{"formula": "C2HfNb", "sg": "P-6m2, hexagonal", "case": "constrained to the TaNbC2 lattice", "xc": "SCAN", "density of states within about 0.2 eV of the Fermi level [states/eV per atom]": 0.600, "mean Fermi velocity [10⁵ m/s]": 3.339}